DFT results

According to HSE06, Sr2La3Nb3O14 (C2, #5) has a computed least direct gap of 4.29 eV. At the r2SCAN level, Zr8Ta3SbO26 (Pnc2, #30) shows a density of 7.32 g/cm³, an energy above competing phases of 1 meV/atom and a cohesive energy of 7.19 eV/atom.